First-principles data

At the DFT (r2SCAN) level, Al$_{7}$Pt$_{4}$Ca$_{3}$ (Immm, orthorhombic) shows a net spin moment of 0.00 μB per atom.
At the DFT (r2SCAN) level, neutral V$_{\mathrm{W}}$ in trirutile WCr$_{2}$O$_{6}$ (W-rich growth conditions) shows a formation energy of 10.78 eV.